Computed values

With optB88-vdW, we obtain for ordered Zn0.25Cd0.75O (Pm-3m) a formation enthalpy of -1.5 eV/atom.
With PET-MAD-S 1.6 (machine-learned potential), we obtain for a neutral vacancy on the Au sublattice in intermetallic AuAg3 (P-6m2) (36-atom cell, Ag-rich growth conditions) a formation energy E_f of 0.7 eV.